Simulation summary

At the r²SCAN+U level, BaW4O12 (space group Im-3m, cubic) shows a small-sphere absorption in water over the 400–700 nm range of 2.3 μm²/μm³ and a small-sphere absorption in water over the 700–1350 nm range of 45 μm²/μm³.

At the DFT-r2SCAN level, LaPd4Cu (space group P-6m2, hexagonal) shows a small-sphere absorption in water over the 400–700 nm range of 16 μm²/μm³ and a small-sphere absorption in water over the 700–1350 nm range of 4.1 μm²/μm³.

According to DFT-r2SCAN, Sr3Mg4Ag4 (space group Immm, orthorhombic) has a small-sphere absorption in water over the 400–700 nm range of 28 μm²/μm³ and a small-sphere absorption in water over the 700–1350 nm range of 3.2 μm²/μm³.

At the DFT-r2SCAN level, Y5In2As (space group I4/mcm, tetragonal) shows a small-sphere absorption in water over the 400–700 nm range of 19 μm²/μm³ and a small-sphere absorption in water over the 700–1350 nm range of 4.8 μm²/μm³.